Computed values

Within PBEsol, the Σ7 (321) symmetric tilt boundary about [-111] in CsCl-type NiAl with cobalt in place of aluminum (number of solute atoms per unit GB area = 1.09 nm⁻²) (remark: not checked against measurements) is found to have a minimum E_seg with respect to an equivalent bulk NiAl site (negative if bound) of -0.31 eV.